When Be2SiSe4 [I-42m, No. 121] (bands: hse06, direction: fastest, kelvin: 300, field: 100, length: 50) is calculated with ensemble Monte Carlo (on r2SCAN's valleys corrected by HSE06), the MC-simulated electron mobility μ_n along the applied field is 180 cm²/Vs.
When ordered In0.75Ga0.25S [R3m, No. 160] (bands: hse06, direction: fastest, kelvin: 300, field: 100, length: 50) is calculated with ensemble Monte Carlo (on r2SCAN's valleys corrected by HSE06), the MC-simulated electron mobility μ_n along the applied field is 480 cm²/Vs.
We ran ensemble Monte Carlo (on r2SCAN's valleys corrected by HSE06) on Be6As2Se3 [I-4m2, No. 119] (bands: hse06, direction: fastest, kelvin: 300, field: 100, length: 50) and found that its MC-simulated electron mobility μ_n along the applied field is 570 cm²/Vs.
We ran ensemble Monte Carlo (on r2SCAN's valleys corrected by HSE06) on BeNa2Se2 [Ibam, No. 72] (bands: hse06, direction: fastest, kelvin: 300, field: 100, length: 50) and found that its MC-simulated electron mobility μ_n along the applied field is 160 cm²/Vs.
When AlZnLi4As3 [Cm, No. 8] (bands: hse06, direction: fastest, kelvin: 300, field: 100, length: 50) is calculated with ensemble Monte Carlo (on r2SCAN's valleys corrected by HSE06), the MC-simulated electron mobility μ_n along the applied field is 500 cm²/Vs.
We ran ensemble Monte Carlo (on r2SCAN's valleys corrected by HSE06) on ordered BeTe0.5Se0.5 [I-42d, No. 122] (bands: hse06, direction: fastest, kelvin: 300, field: 100, length: 50) and found that its MC-simulated electron mobility μ_n along the applied field is 560 cm²/Vs.
We ran ensemble Monte Carlo (on r2SCAN's valleys corrected by HSE06) on NaSi3As3 [Cmc2_1, No. 36] (bands: hse06, direction: fastest, kelvin: 300, field: 100, length: 50) (remark: with couplings borrowed from higher states) and found that its MC-simulated electron mobility μ_n along the applied field is 140 cm²/Vs.
We ran ensemble Monte Carlo (on r2SCAN's valleys corrected by HSE06) on ZnBeS2 [Pmm2] (bands: hse06, direction: fastest, kelvin: 300, field: 100, length: 50) and found that its MC-simulated electron mobility μ_n along the applied field is 250 cm²/Vs.